| crystal | system | method | remark | lowest of the three O vibrational frequencies with host atoms fixed [cm^-1] | median of the three oxygen vibration frequencies in the frozen-host approximation [cm^-1] | wavenumber of the highest of three localised oxygen modes in a rigid host [cm^-1] |
|---|---|---|---|---|---|---|
| one additional O atom incorporated in an amorphous Ti37Al27C36 matrix | in one cell, at the most stable site, with nearby atoms Al 1.75, Al 1.77, Al 1.83 Å away | DFT (r2SCAN) | a learned potential made the glass | 223 | 545 | 735 |